Calculated properties

According to r²SCAN, CoV3Ta2 (R-3m, rhombohedral) has an interband ε2 at 0.5 eV of 74, an interband ε2 at 0.75 eV of 48, an interband ε2 at 1 eV of 35, an interband ε2 at 1.25 eV of 36, an interband ε2 at 1.5 eV of 37 and an interband ε2 at 2 eV of 37.
At the r2SCAN+U+rVV10 level, KMnBr3 (Pnma) shows a K 3p PDOS per atom integrated over occupied states of 6.0, a mean energy of the filled potassium 3p states measured from the valence band edge of -12.45 eV, a Mn 3d PDOS per atom integrated over occupied states of 5.2, a mean energy of the filled manganese 3d states measured from the valence band edge of -3.24 eV, a Br 4p PDOS per atom integrated over occupied states of 5.7 and a mean energy of the filled bromine 4p states measured from the valence band edge of -1.92 eV.
At the r2SCAN+rVV10 level, C6H3N3O2S (P2_1/c, monoclinic) shows a Vzz(S) of 19.5 ×10²¹ V/m², an asymmetry parameter of the electric field gradient at S of 0.07, a S NQCC (absolute value) of 32.7 MHz and a highest S NQR frequency of 16.4 MHz.
At the r²SCAN level, Zn2Pt8Ti (C2/m, monoclinic) shows a heat of formation of -0.54 eV/atom.
According to r2SCAN+rVV10, AuTeO4 (Cmmm, orthorhombic) has a density of states at the Fermi level of 0.37 per eV per atom.
At the r2SCAN+rVV10 level, CaSeHI (P6_3mc, hexagonal) shows a H NQCC (absolute value) of 0.123 MHz, a highest H NQR frequency of 0.092 MHz, a Vzz(Se) of 36.8 ×10²¹ V/m², an asymmetry parameter of the electric field gradient at Se of 0.00, a Vzz(I) of -4.18 ×10²¹ V/m² and an asymmetry parameter of the electric field gradient at I of 0.00.
At the r²SCAN level, Mn3Pd2Au6 (C2/m) shows a Vzz(Pd) of 5.88 ×10²¹ V/m², an asymmetry parameter of the electric field gradient at Pd of 0.07, a Pd NQCC (absolute value) of 93.9 MHz and a highest Pd NQR frequency of 28.1 MHz.
According to r2SCAN+rVV10 shifted to the HSE06 gap, C15H10N2OS (P-1, triclinic) has a threshold energy for direct absorption of 1 per micrometer of 3.04 eV, a calculated offset of the absorption onset above the band gap of 0.12 eV, a threshold energy for direct absorption of 10 per micrometer of 3.07 eV, an α_direct at λ = 589 nm of 0.00 per μm and an ideal solar cell efficiency for a 0.5 μm thick absorber with direct absorption only of 4.0 %.
According to r2SCAN+rVV10, MnH2C6O4S (C2/c, monoclinic) has an in-plane conduction-band effective mass of 6.5 m_e, a conduction-band density-of-states effective mass of 6.0 m_e, an effective DOS Nc (T = 300 K) of 3.7e+20 cm^-3, an E(next same-spin CB) − E(lowest CB) of 0.01 eV, a hole effective mass mh* of 39 m_e and a mh* (∥ layers) of 26 m_e.
According to HSE, VNiFrF6 (Imma, orthorhombic) has a calculated minimum direct band gap of 3.73 eV and a calculated band gap with SOC of 3.71 eV.
According to r²SCAN, Ni9Ti2Zr (R-3m, rhombohedral) has an average atomic basin volume of zirconium from Bader analysis of 11.7 Å^3, an average atomic basin volume of titanium from Bader analysis of 9.1 Å^3 and an average atomic basin volume of nickel from Bader analysis of 12.5 Å^3.
At the r²SCAN level, AgGa2Al3 (C2/m) shows a Vzz(Ag) of -3.39 ×10²¹ V/m² and an asymmetry parameter of the electric field gradient at Ag of 0.14.
At the r²SCAN level, AlCuSrSi2 (I-4m2, tetragonal) shows an interband ε2 at 0.5 eV of 15, an interband ε2 at 0.75 eV of 12, an interband ε2 at 1 eV of 12, an interband ε2 at 1.25 eV of 12, an interband ε2 at 1.5 eV of 16 and an interband ε2 at 2 eV of 18.
At the r²SCAN level, Au3Pd12Rh (P4/mmm, tetragonal) shows a heat of formation of -0.03 eV/atom.
At the r²SCAN level, Sc4PdGa3 (P4/mmm) shows a reflectance at 450 nm of 52 %, a reflectance at 550 nm of 56 %, a reflectance at 633 nm of 56 % and a reflectance at 650 nm of 57 %.
At the r²SCAN level, GaCu3Sc2 (Fmmm, orthorhombic) shows a bare intraband plasma frequency ħω_p of 4.49 eV, a smallest eigenvalue of the unscreened plasma frequency tensor of 4.00 eV, an energy of the lowest plasmon mode of 13.35 eV, a −Re(ε)/Im(ε) at a wavelength of 633 nm of 0.80, an absorptance averaged over the solar spectrum in the opaque limit of 36 % and a visible light transmittance of a 10 nm film of 40 %.
According to r²SCAN, ScCuAs2O7 (C2, monoclinic) has an electron mass 9° off the [101] direction of 0.43 m_e, an electron mass 11° off the [10−1] direction of 0.49 m_e and an electron effective mass me* along the b direction of 0.56 m_e.
At the r²SCAN level, Al5Co2MnHf2 (P4/mbm, tetragonal) shows a cell volume per atom of 15.2 Å³ per atom.
At the r2SCAN+rVV10 level, C9H15NOS (P-1, triclinic) shows an energy above hull (E_hull) of 153 meV/atom, a cohesive energy of 4.42 eV/atom and a ρ of 1.35 g/cm^3.
At the r²SCAN level, Zr5N2 (C2/c, monoclinic) shows an elastic tensor component C46 of 2.6 GPa.
At the HSE level, CoSr2O4 (P2_1/c, monoclinic) shows a calculated minimum direct band gap of 3.03 eV.
At the r²SCAN level, PdPt3Ga4 (R3) shows a volume-normalised absorption cross-section of a small spherical particle in water over 400–700 nm of 12 μm²/μm³ and a volume-normalised absorption cross-section of a small spherical particle in water over 700–1350 nm of 4.3 μm²/μm³.
At the r²SCAN level, AlGaCo2 (Fm-3m, cubic) shows a cell volume per atom of 11.5 Å³ per atom.
According to r²SCAN, MnPd5Pt6 (Immm) has a Pd–Pt nearest-neighbor distance of 2.73 Å, a Mn–Pd nearest-neighbor distance of 2.74 Å, a shortest Pd–Pd distance of 2.75 Å and a shortest Pt–Pt distance of 2.75 Å.